DFT results

formula, space group, case, method, quadrupole coupling eQVzz/h of ⁷⁵As [MHz], net spin on the atom (in its Voronoi cell) [electrons]
zinc-blende GaAs, F-43m, "Be_{Ga}–As_{Ga}, charge 0, spin 1/2, about Cs symmetry, nucleus: As with 3 Ga at 2.46 to 2.47 Å and 1 As at 2.58 Å, with the most spin", r2SCAN on HSE06 geometries, 109, 0.203